DFT results

Experimentally, YOCl (P4/nmm) has a = 3.903, c = 6.597 Å (PbFCl type). Calculations on tetragonal YOCl in P4/nmm with r²SCAN yield a lattice constant a of 3.894 Å and a lattice constant c of 6.683 Å.
Calculations on ZnBi2F12 in P-1, #2 with r²SCAN+D3(BJ) yield a lattice constant a of 5.036 Å, a lattice constant b of 5.481 Å, a lattice constant c of 8.675 Å, a density of 5.791 g/cm³, a mean distance to the nearest neighbour of 1.990 Å and a mean spacing of the layers of 8.271 Å.
With HSE, we obtain for iron replacing ruthenium (FeRu) in Y5Ru2O12 in C2/m, #12 (site fraction 1/4) a lattice constant a of 12.21 Å, a lattice constant b of 5.789 Å, a lattice constant c of 7.269 Å, a mean distance from the doped site to its 6 nearest neighbours of 1.932 Å and a change in volume per atom of -0.592 %.
Calculations on Zr4AuGe in P4/mcc, #124 with r²SCAN yield a lattice constant a of 6.701 Å, a lattice constant c of 5.526 Å, a density of 8.492 g/cm³, a mean distance to the nearest neighbour of 2.829 Å and a shortest distance between two atoms of 2.763 Å.
Calculations on germanium replacing arsenic (GeAs) in Pt5NiAs in Pmmm, #47 (site fraction 1/4) with GGA-PBEsol yield a lattice constant a of 3.858 Å, a lattice constant b of 3.852 Å, a lattice constant c of 7.143 Å, a mean distance from the doped site to its 8 nearest neighbours of 2.524 Å and a change in volume per atom of -0.130 %.
With r²SCAN, we obtain for Ga substituting for Zn in ZnPbF6 in R-3 (1 in 4) a lattice constant a of 5.189 Å, a lattice constant c of 14.35 Å, a mean distance from the doped site to its 6 nearest neighbours of 1.897 Å and a change in volume per atom of 0.874 %.
Calculations on TiCuSn4 in P4/mcc, #124 with r²SCAN yield a lattice constant a of 6.844 Å and a lattice constant c of 5.398 Å.
Calculations on cobalt replacing nickel (CoNi) (5-fold site) in La2Ni3ZnSi4 in C222, #21 (site fraction 1/9) with r²SCAN yield a lattice constant a of 5.796 Å, a lattice constant b of 5.804 Å, a lattice constant c of 9.823 Å, a mean distance from the doped site to its 5 nearest neighbours of 2.326 Å and a change in volume per atom of -0.076 %.
With r²SCAN, we obtain for manganese replacing cobalt (MnCo) (site 2 of 2) in Co4Pt5Ni in P4/mmm, #123 (12.5% Mn-doped) a lattice constant a of 2.698 Å, a lattice constant c of 18.46 Å, a mean distance from the doped site to its 12 nearest neighbours of 2.708 Å and a change in volume per atom of 1.126 %.
With r²SCAN, we obtain for Ta substituting for Nb in Nb2Cr3Fe in R-3m (1 in 8) a lattice constant a of 4.806 Å, a lattice constant c of 12.35 Å, a mean distance from the doped site to its 16 nearest neighbours of 2.893 Å and a change in volume per atom of -0.117 %.
Calculations on tantalum replacing hafnium (TaHf) in HfNb3O6 in R-3, #148 (site fraction 1/4) with r²SCAN yield a lattice constant a of 8.132 Å, a lattice constant c of 14.55 Å, a mean distance from the doped site to its 6 nearest neighbours of 2.016 Å and a change in volume per atom of -0.519 %.
With r²SCAN, we obtain for Zr3V2C5 in C2/m, #12 a lattice constant a of 10.56 Å, a lattice constant b of 3.193 Å and a lattice constant c of 7.755 Å.